First-principles data

At the PBEsol level, AlGaN4Sc2 in No. 82 (-1.5% uniaxial deformation along [110]) shows a calculated band gap of 2.69 eV.
At the BLYP level, HfMn2P2 in I4/mmm shows a volume of 13.7 Å³ per atom.
At the r2SCAN level, Na2S2SnTe in No. 44 shows a mean electron effective mass of 0.30 electron masses.
According to PET-MAD-S 1.6+D3(BJ) (machine-learned potential), ClF4NO in No. 108 (external pressure of 1 GPa) has a volume of 13.3 Å³ per atom.